Calculated properties

La4O4Se3 (Amm2); DFT-PBE; formation enthalpy -2.85 eV per atom